Formula; System; Theory; Remark; Result
ferroelectric o-phase (Pca21) Hf₀.₅Zr₀.₅O₂ (001) layer between two grounded Ru (0001) contacts; cation-ordered monodomain film of 8 cation layers, hcp Ru electrodes strained to the film lattice, sharp interfaces, P relative to cubic fluorite; r²SCAN+rVV10; "this method missed its lab check; the electrode is strained by up to 5.9%; includes any change in the interface's bonding"; "change in the electron barrier on polarization switching (pointing away from the electrode minus toward it) -0.48 eV; effective screening length -0.035 Å"
a shorted capacitor of wurtzite AlN (0001) between Ru(0001) electrodes; 8 cation planes thick, hcp Ru strained to fit the film, abrupt single-domain model, with 1 N added for each outermost cation at its top interface, at the top electrode; TASK on r²SCAN+rVV10 geometries; "the same calculation in r2SCAN+rVV10 missed its lab check; includes any change in the interface's bonding"; change in the electron barrier on polarization switching (pointing away from the electrode minus toward it) 0.08 eV
polar Pca2_1 Hf₀.₅Zr₀.₅O₂(001) slab between the Ti faces of two TiN(111) electrodes shorted together; 8 cation planes thick, ordered alloy, rock-salt TiN strained to fit the film, abrupt single-domain model, polarization counted from cubic fluorite, with 1/2 N added for each outermost cation at its top interface, at the bottom electrode; TASK on r²SCAN+rVV10 geometries; "the same calculation in r2SCAN+rVV10 missed its lab check; a band edge is near the Fermi level in r2SCAN+rVV10, so carriers may spill into the film; electrons in the film probably pin an interface's barrier; includes any change in the interface's bonding"; change in the electron barrier on polarization switching (pointing away from the electrode minus toward it) 0.55 eV
(0001)-oriented wurtzite Al₀.₇₅Y₀.₂₅N between short-circuited carbon-terminated TaC(111) electrodes; 8 cation planes in the film, cation-ordered with zigzag chains of the minority species, lattice mismatch taken up by straining the rock-salt TaC, sharp-interface monodomain model; r²SCAN+rVV10; "this method missed its lab check; the electrode is strained by up to 6.2%; includes any change in the interface's bonding"; "change in the electron barrier on polarization switching (pointing away from the electrode minus toward it) -0.93 eV; effective screening length -0.034 Å"
short-circuited RhAl(110)/wurtzite ZnO(0001)/RhAl(110) capacitor; idealized single-domain stack with sharp interfaces, film of 8 cation planes, its in-plane lattice imposed on RhAl (CsCl prototype); r²SCAN+rVV10; "this method missed its lab check; the electrode is strained by up to 6.0%; carriers spilled into the film in r2SCAN+rVV10, so barriers and fields reflect a pinned band edge, not the interface; includes any change in the interface's bonding"; "change in the electron barrier on polarization switching (pointing away from the electrode minus toward it) -1.23 eV; effective screening length -0.060 Å"
Cr(001)/w-AlN(0001)/Cr(001) capacitor in short circuit; 8 cation layers, mismatch taken up by straining the bcc Cr, abrupt interfaces, no domain walls; PBEsol with a finer k-mesh on r²SCAN+rVV10 geometries; "the same calculation in r2SCAN+rVV10 missed its lab check; sensitive to spin; includes any change in the interface's bonding"; change in the electron barrier on polarization switching (pointing away from the electrode minus toward it) -0.01 eV
polar Pca2_1 Hf₀.₅Zr₀.₅O₂(001) slab between the O faces of two RuO₂(100) electrodes shorted together; 8 cation planes thick, ordered alloy, rutile RuO2 strained to fit the film, abrupt single-domain model, polarization counted from cubic fluorite, with 1 O removed for each outermost cation at its top interface, at the bottom electrode; TASK on r²SCAN+rVV10 geometries; "the same calculation in r2SCAN+rVV10 missed its lab check; an electrode reconstructed; sensitive to spin; includes any change in the interface's bonding"; change in the electron barrier on polarization switching (pointing away from the electrode minus toward it) 1.89 eV
ferroelectric o-phase (Pca21) ZrO₂ (111) layer between two grounded Ru (0001) contacts; single-domain film of 10 cation planes, atomically sharp contacts to hcp ruthenium strained to match it, polarization with respect to the cubic fluorite phase; r²SCAN+rVV10; "this method missed its lab check; includes any change in the interface's bonding"; "change in the electron barrier on polarization switching (pointing away from the electrode minus toward it) -0.25 eV; effective screening length -0.032 Å"
ferroelectric o-phase (Pca21) Hf₀.₅Zr₀.₅O₂ (001) layer between two grounded W (110) contacts; 8 cation planes thick, ordered alloy, bcc W strained to fit the film, abrupt single-domain model, polarization counted from cubic fluorite, with Sr in place of all the outermost cations and 1 O removed for each outermost cation at its top interface, at the bottom electrode; PBEsol on r²SCAN+rVV10 geometries; "the same calculation in r2SCAN+rVV10 missed its lab check; includes any change in the interface's bonding"; change in the electron barrier on polarization switching (pointing away from the electrode minus toward it) -0.18 eV
Mo(110)/w-Al₀.₆₇Sc₀.₃₃N(0001)/Mo(110) capacitor in short circuit; 8 cation planes thick, ordered alloy with zigzag chains of the rarer cation, at -1% biaxial strain, bcc Mo strained to fit the film, abrupt single-domain model; PBEsol with a finer k-mesh on r²SCAN+rVV10 geometries; "the same calculation in r2SCAN+rVV10 missed its lab check; the electrode is strained by up to 5.3%; includes any change in the interface's bonding"; change in the electron barrier on polarization switching (pointing away from the electrode minus toward it) 0.07 eV
Pca2_1 HfO₂(111) ferroelectric capacitor with Ag(111) electrodes under short-circuit boundary conditions; 6-cation-layer monodomain film, abrupt interfaces, face-centered cubic silver strained to match, cubic fluorite as the polarization reference; r²SCAN+rVV10; "this method missed its lab check; the electrode is strained by up to 7.0%; an electrode reconstructed; includes any change in the interface's bonding"; "change in the electron barrier on polarization switching (pointing away from the electrode minus toward it) 0.58 eV; effective screening length 0.105 Å"
(0001)-oriented wurtzite Ga₀.₆₇Sc₀.₃₃N between short-circuited silicon-terminated NiSi₂(111) electrodes; film 8 cation layers thick, zigzag-chain ordering of the rarer cation, CaF2-type NiSi₂ coherently strained to the film, abrupt monodomain model; PBEsol with a finer k-mesh on r²SCAN+rVV10 geometries; "the same calculation in r2SCAN+rVV10 missed its lab check; includes any change in the interface's bonding"; change in the electron barrier on polarization switching (pointing away from the electrode minus toward it) 0.12 eV
a shorted capacitor of polar (Pca21) HfO2 (111) between Ru(0001) electrodes; 6 cation planes thick, hcp Ru strained to fit the film, abrupt single-domain model, polarization counted from cubic fluorite, with 1/2 N added for each outermost cation at its top interface, at the top electrode; r²SCAN+rVV10; "this method missed its lab check; includes any change in the interface's bonding"; "change in the electron barrier on polarization switching (pointing away from the electrode minus toward it) -0.02 eV; effective screening length -0.003 Å"
ferroelectric o-phase (Pca21) ZrO₂ (001) layer between two grounded W (110) contacts; 8 cation planes thick, bcc W strained to fit the film, abrupt single-domain model, polarization counted from cubic fluorite, with 1/2 O removed for each outermost cation at its top interface, at the top electrode; PBEsol with a finer k-mesh on r²SCAN+rVV10 geometries; "the same calculation in r2SCAN+rVV10 missed its lab check; includes any change in the interface's bonding"; change in the electron barrier on polarization switching (pointing away from the electrode minus toward it) 0.05 eV
a shorted capacitor of tetragonal (P4mm) PbZr0.5Ti0.5O3 (001) between VN(001) electrodes; 17 cation planes thick, ending in PbO, ordered alloy, rock-salt VN strained to fit the film, abrupt single-domain model; PBEsol with a finer k-mesh on r²SCAN+rVV10 geometries; "the same calculation in r2SCAN+rVV10 missed its lab check; carriers spilled into the film in r2SCAN+rVV10, so barriers and fields reflect a pinned band edge, not the interface; includes any change in the interface's bonding"; change in the electron barrier on polarization switching (pointing away from the electrode minus toward it) -0.52 eV
Pca2_1 Hf₀.₅Zr₀.₅O₂(111) ferroelectric capacitor with Pt(111) electrodes under short-circuit boundary conditions; 8 cation planes in the ordered alloy film, lattice mismatch taken up by straining the fcc platinum, sharp-interface monodomain model, polarization relative to the cubic fluorite parent; PBEsol with a finer k-mesh on r²SCAN+rVV10 geometries; "the same calculation in r2SCAN+rVV10 missed its lab check; an electrode reconstructed; includes any change in the interface's bonding"; change in the electron barrier on polarization switching (pointing away from the electrode minus toward it) 0.01 eV